When a neutral S-on-Se antisite in Ag2TeS2Se [Cc] (48-atom cell, from the pure elements) is calculated with optB88-vdW (remark: doubtful: it includes the strain energy of another functional's geometry), the defect formation energy is -0.43 eV.